Q: What does LAK give for an N vacancy in a stack of monoclinic HfO2(010) between TiN(001) electrodes with 7.5 more O per nm² (4.4 Å inside the electrode from interface 1, at a site bonded to 6 Ti, 9.4×10¹³ per cm²) (remark: one site in one model; not checked against measurements)?
A: The formation energy at the electrode's Fermi level (against N2 molecules) is 3.03 eV.